r2SCAN predicts that a neutral N vacancy (next to 1 Al, 2 Ga and 1 In) in In4Ga3AlN8 (space group P-4) (32-atom cell, from the pure elements) (remark: doubtful: it includes the strain energy of another functional's geometry) has a defect formation energy of 3.48 eV.
revPBE gives a neutral Si-on-Ge antisite in Si2GeO6 (space group C2) (36-atom cell, from the pure elements) (remark: doubtful: it includes the strain energy of another functional's geometry) a defect formation energy of -3.38 eV.